{"compound": "dissociative electron attachment to gas-phase IrH2F yielding H⁻ and IrHF", "method": "r²SCAN-D4//ωB97X-D3(BJ)", "remark": "not checked against measurements; a ground state's spin is unsure", "Eth (thermochemical, 0 K) [eV]": 2.55}
{"compound": "the gas-phase dissociative electron attachment e⁻ + AlH(NEtMe2) → Al(NEtMe2) + H⁻", "method": "CCSD(T)//ωB97X-D3(BJ)", "remark": "not checked against measurements", "Eth (thermochemical, 0 K) [eV]": 2.43}
{"compound": "gas-phase dissociative electron attachment e⁻ + MoO2Cl2(SMe2) → MoOCl2(SMe2) + O⁻", "method": "r²SCAN-D4//ωB97X-D3(BJ)", "remark": "not checked against measurements; a ground state's spin is unsure", "Eth (thermochemical, 0 K) [eV]": 4.43}
{"compound": "gas-phase ion-pair formation e⁻ + SiH3(NHtBu) → SiH2(NHtBu)⁺ + H⁻ + e⁻", "method": "B2GP-PLYP-D3(BJ)//ωB97X-D3(BJ)", "remark": "not checked against measurements", "Eth (thermochemical, 0 K) [eV]": 9.35}
{"compound": "dissociative electron attachment to gas-phase MoCl2Br2 yielding Br⁻ and MoCl2Br", "method": "B2GP-PLYP-D3(BJ)//ωB97X-D3(BJ)", "remark": "not checked against measurements", "Eth (thermochemical, 0 K) [eV]": -0.24}
{"compound": "the gas-phase dissociative electron attachment e⁻ + Fe(CO)3(CNMe) → Fe(CO)3⁻ + CNMe", "system": "CNMe: methyl isocyanide", "method": "B2GP-PLYP-D3(BJ)//ωB97X-D3(BJ)", "remark": "not checked against measurements; a ground state's spin is unsure; spin-contaminated", "Eth (thermochemical, 0 K) [eV]": -0.03}
{"compound": "process SnO(g) + e⁻ → Sn(g) + O⁺(g) + 2e⁻", "method": "ωB97M-V//ωB97X-D3(BJ)", "remark": "not checked against measurements; an atom's spin-orbit lowering may be too small", "Eth (thermochemical, 0 K) [eV]": 19.03}
{"compound": "ion-pair production in the gas phase (e + IrO2Br2 → IrO2Br⁺ + Br⁻ + e)", "method": "r²SCAN-D4//ωB97X-D3(BJ)", "remark": "not checked against measurements", "Eth (thermochemical, 0 K) [eV]": 7.79}
{"compound": "gas-phase ion-pair formation e⁻ + TaF4(SMe) → TaF3(SMe)⁺ + F⁻ + e⁻", "method": "r²SCAN-D4//ωB97X-D3(BJ)", "remark": "not checked against measurements", "Eth (thermochemical, 0 K) [eV]": 9.62}
{"compound": "electron-attachment-induced fragmentation of vapor-phase ClNO into NO⁻ and neutral Cl", "method": "PBE0-D3(BJ)//ωB97X-D3(BJ)", "remark": "not checked against measurements", "Eth (thermochemical, 0 K) [eV]": 1.47}
{"compound": "the gas-phase ion-pair formation e⁻ + AlH2(SH) → AlH(SH)⁺ + H⁻ + e⁻", "method": "B2GP-PLYP-D3(BJ)//ωB97X-D3(BJ)", "remark": "not checked against measurements", "Eth (thermochemical, 0 K) [eV]": 10.06}
{"compound": "gas-phase dissociative electron attachment e⁻ + Ru(PhEt)(dmbd) → Ru(dmbd)⁻ + PhEt", "system": "PhEt: ethylbenzene, dmbd: 2,3-dimethylbutadiene", "method": "B2GP-PLYP-D3(BJ)//ωB97X-D3(BJ)", "remark": "not checked against measurements", "Eth (thermochemical, 0 K) [eV]": 3.25}